## elemental silver, -1% [001] uniaxial strain
revPBE+D3(BJ) results
density of states N(E) averaged over approximately EF ± 0.2 eV: 0.258 states/eV per atom
average band velocity magnitude at EF: 14.50 10⁵ m/s
energy relative to the unstrained structure: 0.112 meV atom⁻¹
uniaxial tensile stress (negative in compression): -0.434 GPa

## Al3Pt2 in P-3m1, under an applied pressure of 5 GPa
WC results
density of states N(E) averaged over approximately EF ± 0.2 eV: 0.171 states/eV per atom

## Zn4W3Hf3 in Amm2
LDA results
density of states N(E) averaged over approximately EF ± 0.2 eV: 0.947 states/eV per atom

## SiPd in F-43m
PBE results
density of states N(E) averaged over approximately EF ± 0.2 eV: 0.434 states/eV per atom
average band velocity magnitude at EF: 9.815 10⁵ m/s
C11: 90.33 GPa
C12: 97.14 GPa
C44: -8.80 GPa

## AgSnAs in P42/mmc, on the lattice of AgPbAs
PBEsol results
density of states N(E) averaged over approximately EF ± 0.2 eV: 0.311 states/eV per atom

## Co2KAs2 in I4/mmm
PBEsol results
density of states N(E) averaged over approximately EF ± 0.2 eV: 0.445 states/eV per atom

## La3Si2 in P4/mbm, -1.5% biaxial strain in the (110) plane
RPBE results
density of states N(E) averaged over approximately EF ± 0.2 eV: 1.071 states/eV per atom

## rock-salt hafnium mononitride in Fm-3m
r²SCAN results
density of states N(E) averaged over approximately EF ± 0.2 eV: 0.299 states/eV per atom
average band velocity magnitude at EF: 11.10 10⁵ m/s

## Zn3FeC4 in Immm
LAK results
density of states N(E) averaged over approximately EF ± 0.2 eV: 0.319 states/eV per atom

## MoNbN2 in P-6m2, under an applied pressure of 10 GPa
PBEsol results
density of states N(E) averaged over approximately EF ± 0.2 eV: 0.419 states/eV per atom
average band velocity magnitude at EF: 5.174 10⁵ m/s

## CuNiRu2 in R-3m
PBEsol results
density of states N(E) averaged over approximately EF ± 0.2 eV: 1.278 states/eV per atom
average band velocity magnitude at EF: 3.159 10⁵ m/s
ħω_p (directional average): 6.582 eV
in-plane Drude plasma frequency: 7.385 eV
ωp ∥ c: 4.571 eV
ρ × λ (directional average): 5.364 10⁻¹⁶ Ω m²

## Sn4CdSeTe4 in I4mm
PBEsol results
density of states N(E) averaged over approximately EF ± 0.2 eV: 0.122 states/eV per atom